DFT (PBE) run on rhombohedral AlGaInO6Sc [R3] (remark: doubtful) finished: hole mass (harmonic mean over directions) = 3.023 m_e
PBE+D3(BJ) run on HfZr2Se6 [R-3], sheet, 1 layer finished: hole mass (harmonic mean over directions) = 0.173 m_e